Formula  Case  Functional  Remark  Thermochemical threshold energy at 0 K [eV]
dissociative ionization of gaseous Pt(CO)3(NH3) to Pt(CO)3⁺ + NH3 + 2e⁻ by electron impact  -  CCSD(T)//ωB97X-D3(BJ)  not checked against measurements  8.66
gas-phase dissociative electron attachment e⁻ + SiCl3(NEt2) → SiCl3 + NEt2⁻  -  CCSD(T)//ωB97X-D3(BJ)  not checked against measurements  3.53
gas-phase dissociative ionization e⁻ + PMe2(NEtMe) → PMe(NEtMe) + CH3⁺ + 2 e⁻  -  CCSD(T)//ωB97X-D3(BJ)  not checked against measurements  12.76
the gas-phase ion-pair formation e⁻ + Pt(CO)3(py) → Pt(CO)3⁻ + pyridine⁺ + e⁻  py: pyridine  r²SCAN-D4//ωB97X-D3(BJ)  not checked against measurements  7.63